The reaction [C8H17S]* + MoCl5 → Cl* + [C8H17S]MoCl4 at a full inhibitor layer of 1-octanethiol (bound by OctSH + OH* → C8H17S* + H2O; 4.5 per nm²) on amorphous Al2O3 surface bearing 7.2 OH groups per nm² (surface cell area 1.11 nm²) was studied in optB88-vdW//r2SCAN+rVV10 (remark: not checked against measurements; one patch of a glass that a learned potential made; the slab has a lower form), where its reaction energy (from the separated reactants to the adsorbed products) equals -1.15 eV.
The reaction MoO2Cl2 → MoO2Cl* + Cl* at a full inhibitor layer of (dimethylamino)trimethylsilane (bound by SiMe3(NMe2) + H* → SiC3H9* + C2H7N; 2.5 per nm²), less one molecule per cell, on amorphous HfO2 surface bearing 6.7 OH groups per nm² (surface cell area 1.19 nm²) was studied in HSE06-D3(BJ)//r2SCAN+rVV10 (remark: not checked against measurements; one patch of a glass that a learned potential made), where its reaction energy (from the separated reactants to the adsorbed products) equals -1.96 eV.
the reaction PF3* → PF2* + F* on Al/Rh-terminated RhAl(110) was studied in optB88-vdW//rev-vdW-DF2 (remark: not checked against measurements), where its reaction energy (each species adsorbed separately) equals -0.23 eV.
Within ωB97M-V//r2SCAN+rVV10, the reaction C4H10O3P* + H2O → BuPO3H2 + OH* at a full inhibitor layer of butylphosphonic acid (bound by BuPO3H2 + OH* → PC4H10O3* + H2O; 4.5 per nm²) on hydroxylated m-ZrO2(-111) slab carrying 4.5 bridging OH per nm² (surface cell area 1.33 nm²) (remark: r2SCAN+rVV10 missed its lab check on layers' densities and losses; other bonds change too; the reference surface relaxed to a lower form) is found to have a reaction energy (from the separated reactants to the separated products) of 2.06 eV and a desorption energy of the gaseous product of 1.62 eV.
SiH3F* -> SiH2F* + H* on PtSi(011) with Si termination, in the b < a < c setting was studied in RPBE//rev-vdW-DF2 (remark: not checked against measurements), where its reaction energy (each species adsorbed separately) equals -1.29 eV.
SiCl3* dissociation to SiCl2* + Cl* at the (111) surface of iridium was studied in r2SCAN+rVV10//rev-vdW-DF2 (remark: not checked against measurements), where its reaction energy (each species adsorbed separately) equals -0.62 eV.
Within r2SCAN+rVV10, the reaction H* + H* → H2(g) (recombinative desorption) at neighbouring atoms of two dimers in one row (Ge-H and Ge-H) on H-covered Si(001)-2×1 (2.36 nm² cell) (remark: not checked against measurements) is found to have a reaction energy (to the separated products) of 1.72 eV, a reaction energy (to the adsorbed products, before desorption) of 1.66 eV and a desorption energy of the gaseous product of 0.05 eV.
HCl_ads + O_ads -> OH_ads + Cl_ads on IrAl(110) (mixed Al/Ir-terminated) was studied in optB88-vdW//rev-vdW-DF2 (remark: not checked against measurements), where its reaction energy (each species adsorbed separately) equals -0.88 eV.